DFT results

MACE-MPA-0 (machine-learned potential) predicts that In4AlAs3Sb2 (space group Imm2) has a bulk modulus of 49 GPa.

r²SCAN gives rhombohedral LaTlS2 (space group R-3m) (lattice parameters set to LaTlSe2 values) a bulk modulus of 27 GPa.

r²SCAN predicts that orthorhombic Mo3Ru4Co (space group Cmm2) has a bulk modulus of 289 GPa.

DFT-LDA predicts that trigonal YAlSi2 (space group P-3m1) has a bulk modulus of 92 GPa.